Formula	Case	Functional	Result
gaseous Ni2(C8H20O4Sb)4	from the crystal with space group P-1, 1 formula unit per primitive cell	rev-vdW-DF2	total dipole moment 0.00 D; mean Ni–O bond distance 2.083 Å
gaseous NiF(iPr-amd)	name: (N,N'-diisopropylacetamidinato)fluoronickel	ωB97M-V without VV10//ωB97X-D3(BJ)	total dipole moment 5.65 D
gaseous Ta(hmds)(CH2tBu)2(C3H9NSi) (CH2tBu has SMILES CC(C)(C)[CH2-], C3H9NSi has SMILES C[Si](C)(C)[N-2])	from the crystal with space group P-1, 4 formula units per primitive cell	rev-vdW-DF2	total dipole moment 2.01 D; mean Ta–N bond distance 1.897 Å; mean Ta–C bond distance 2.175 Å
gaseous Fe(C5H3BrI)(C5H5) (C5H3BrI has SMILES Brc1c[cH-]cc1I)	from the crystal with space group P212121, 4 formula units per primitive cell	rev-vdW-DF2	total dipole moment 2.63 D; lowest harmonic vibrational frequency 30 1/cm; mean Fe–C bond distance 2.029 Å